| Crystal | Case | Method | Remark | ⁶⁷Zn C_Q [MHz] |
|---|---|---|---|---|
| amorphous InGaZnO4 quenched at 270 K/ps | Zn atom (bonded to 3 O and 1 H; to 4 O without the defect; 1.83 Å from the defect) at an O vacancy holding two H (charge 0; as two H on metals; the missing O was bonded to 1 In, 1 Ga and 2 Zn; nearest metals Ga at 1.9 Å, Zn at 2.1 Å, Zn at 3.1 Å, In at 3.3 Å and In at 3.4 Å) | LAK on r2SCAN geometries | such values missed their lab check; a learned potential made the glass; includes a lasting rearrangement of the glass | -22.3 |